First-principles data

Calculations on Al4TeSeS2 (P3m1) with r2SCAN+rVV10 yield a theoretical widest gap near the Fermi level of 0.809 eV and a theoretical gap between filled and empty levels of 0.809 eV. With LDA, we obtain for NaCl-type CsI(110) (5.4 Å thin film) an electron affinity of 1.82 eV. Experiment gives CsI (Pm-3m) an electron affinity of 0.1 eV. Calculations on Cl substituting for O (site 1 of 2) in SrCa2Cu3O6 (P2/m) (1 in 12) with PBE+D3 (remark: doubtful: it includes the strain energy of another functional's geometry) yield a substitution energy of 1.71 eV. Calculations on Hf₂SSe₂Te (Pm) with LDA (remark: doubtful) yield a density of states within about 0.2 eV of the Fermi level of 0.117 states/eV per atom.